{"compound": "In₂GaSb₂Bi", "space_group": "Imm2", "method": "MACE-MPA-0 (machine-learned potential)", "lowest q = 0 optical phonon frequency ν_opt (minus sign if imaginary) [cm⁻¹]": 36.36}
{"compound": "rutile TiO₂", "system": "biaxial ε∥ = -0.5%, (001) plane", "method": "DFT-PBEsol", "lowest q = 0 optical phonon frequency ν_opt (minus sign if imaginary) [cm⁻¹]": 86.83, "mean high-frequency relative permittivity": 7.984, "directionally averaged long-wavelength refractive index": 2.825, "measured": "unstrained TiO2 (rutile, P42/mnm): electronic permittivity = 7.37 (weighted mean over directions), refractive index = 2.75 (visible light)"}
{"compound": "InAlO₃", "space_group": "R3c", "system": "biaxial ε∥ = +2.25%, (0001) plane", "method": "DFT-PBEsol", "lowest q = 0 optical phonon frequency ν_opt (minus sign if imaginary) [cm⁻¹]": 137.2}
{"compound": "TaNb2C3", "space_group": "Immm", "system": "+2% biaxial strain in the (001) plane, other dimensions held", "method": "PET-OMAD-S (machine-learned potential)", "lowest q = 0 optical phonon frequency ν_opt (minus sign if imaginary) [cm⁻¹]": 93.52}
{"compound": "Ti3Al", "space_group": "P63/mmc", "method": "EAM (force field)", "lowest q = 0 optical phonon frequency ν_opt (minus sign if imaginary) [cm⁻¹]": 138.6}
{"compound": "GePb2O6", "space_group": "C222", "method": "MACE-MPA-0 (machine-learned potential)", "lowest q = 0 optical phonon frequency ν_opt (minus sign if imaginary) [cm⁻¹]": -104.5}
{"compound": "tausonite (SrTiO₃)", "method": "optB88-vdW", "lowest q = 0 optical phonon frequency ν_opt (minus sign if imaginary) [cm⁻¹]": -73.27}
{"compound": "Ta₅VN₃", "space_group": "Cm", "method": "MACE-MPA-0 (machine-learned potential)", "lowest q = 0 optical phonon frequency ν_opt (minus sign if imaginary) [cm⁻¹]": 91.92}
{"compound": "CaAgAs", "space_group": "P-62m", "system": "biaxial ε∥ = -0.8%, (0001) plane", "method": "PBE+D3(BJ)", "lowest q = 0 optical phonon frequency ν_opt (minus sign if imaginary) [cm⁻¹]": 82.36}
{"compound": "Ni2AsSb", "space_group": "P-6m2", "system": "at 2 GPa", "method": "MACE-MPA-0 (machine-learned potential)", "lowest q = 0 optical phonon frequency ν_opt (minus sign if imaginary) [cm⁻¹]": 123.6}
{"compound": "FeSi-type RuSi", "space_group": "P213", "method": "DFT-r2SCAN", "lowest q = 0 optical phonon frequency ν_opt (minus sign if imaginary) [cm⁻¹]": 165.8}
{"compound": "Au2In2SeS3", "space_group": "C2", "method": "DFT-PBEsol", "lowest q = 0 optical phonon frequency ν_opt (minus sign if imaginary) [cm⁻¹]": 43.20}
{"compound": "alpha-NiS", "space_group": "P6₃/mmc", "system": "+2% biaxial strain in (0001), no Poisson relaxation", "method": "RPBE", "lowest q = 0 optical phonon frequency ν_opt (minus sign if imaginary) [cm⁻¹]": 58.58}
{"compound": "ordered Ge₀.₅Si₀.₅C", "space_group": "P-4m2", "method": "DFT-PBEsol", "lowest q = 0 optical phonon frequency ν_opt (minus sign if imaginary) [cm⁻¹]": 282.2, "mean high-frequency relative permittivity": 7.577, "directionally averaged long-wavelength refractive index": 2.753}
{"compound": "wurtzite InP", "space_group": "P63mc", "method": "PET-OMat-S (machine-learned potential)", "lowest q = 0 optical phonon frequency ν_opt (minus sign if imaginary) [cm⁻¹]": 53.55}
{"compound": "Ga₂O₃", "space_group": "R3m", "system": "at the lattice parameters of Al₂O₃", "method": "SevenNet-0 (machine-learned potential)", "lowest q = 0 optical phonon frequency ν_opt (minus sign if imaginary) [cm⁻¹]": 128.9}
{"compound": "SrCuOSe", "space_group": "Cmcm", "method": "MACE-MPA-0 (machine-learned potential)", "lowest q = 0 optical phonon frequency ν_opt (minus sign if imaginary) [cm⁻¹]": 44.86}
{"compound": "NbSiC₂", "space_group": "P3m1", "method": "SevenNet-0 (machine-learned potential)", "lowest q = 0 optical phonon frequency ν_opt (minus sign if imaginary) [cm⁻¹]": 59.24}
{"compound": "AgAuSn₈", "space_group": "C222", "method": "PET-OMat-S (machine-learned potential)", "lowest q = 0 optical phonon frequency ν_opt (minus sign if imaginary) [cm⁻¹]": 20.74}
{"compound": "KSn₂Cl₅", "space_group": "I4/mcm", "method": "DFT-r2SCAN", "lowest q = 0 optical phonon frequency ν_opt (minus sign if imaginary) [cm⁻¹]": -34.70, "mean high-frequency relative permittivity": 3.806, "directionally averaged long-wavelength refractive index": 1.951, "double refraction (ne − no)": -0.247}
{"compound": "RuNiAl₂", "space_group": "P4/mmm", "system": "uniaxial [001] strain of +1.6%", "method": "RPBE", "lowest q = 0 optical phonon frequency ν_opt (minus sign if imaginary) [cm⁻¹]": 153.2}
{"compound": "ordered Ta₀.₅Nb₀.₅C", "space_group": "P4/mmm", "system": "uniaxial [110] strain of +0.75%", "method": "DFT-PBEsol", "lowest q = 0 optical phonon frequency ν_opt (minus sign if imaginary) [cm⁻¹]": 178.4}
{"compound": "TaVCN", "space_group": "P3m1", "method": "PET-OMat-S (machine-learned potential)", "lowest q = 0 optical phonon frequency ν_opt (minus sign if imaginary) [cm⁻¹]": 194.9}
{"compound": "RuAsN", "space_group": "Pmn2₁", "method": "PET-OMat-S (machine-learned potential)", "lowest q = 0 optical phonon frequency ν_opt (minus sign if imaginary) [cm⁻¹]": 148.9}